Computed values

Sc2Hf2N3 (P-1), neutral C interstitial, 28-atom cell | r2SCAN meta-GGA | average DOS within approximately ±0.4 eV of the Fermi level 0.276 states/eV per atom
CdLiCsTe2 (I-4m2, no. 119) | DFT-LDA | calculated band gap 1.53 eV
AgLiSO4 (I-4, no. 82), (100) surface plane, film thickness 7.6 Å | MS0 | calculated minimum direct energy gap 3.232 eV
Al3CuRu2 (P4/nmm, no. 129), neutral B_i center, 24-atom simulation cell | r2SCAN+SOC | average DOS within approximately ±0.4 eV of the Fermi level 0.338 states/eV per atom
La8Ge5Sb (I-4, no. 82), neutral V_La center (3-fold site), 28-atom simulation cell | optB86b-vdW (remark: doubtful) | average DOS within approximately ±0.4 eV of the Fermi level 0.619 states/eV per atom
AlIn7P2Sb6 (Pm, no. 6), Hf_In center (site 3 of 7), on 1 of 14 sublattice sites | r2SCAN+D3(BJ) | calculated E_LUMO − E_HOMO 0.000 eV
InCu2Sc2 (P4/mbm, no. 127), (100) surface plane, film thickness 14.3 Å | SCAN+rVV10 | average DOS within approximately ±0.2 eV of the Fermi level 0.801 states/eV per atom
AgPdPt2Mg4 (R-3m, no. 166), (11-20) surface plane, film thickness 9.0 Å | DFT (PBEsol) | calculated band gap 0.00 eV